crystal; space group; theory; remark; ΔH_mix relative to SrHfO3 (I4/mcm) and SrZrO3 (I4/mcm) [meV/atom]
tetragonal ordered SrHf0.75Zr0.25O3; P4/m, tetragonal; LDA; doubtful: it includes the strain energy of another functional's geometry; -0.068
tetragonal ordered SrHf0.25Zr0.75O3; P4/m, tetragonal; SevenNet-0 (machine-learned potential); -; -0.113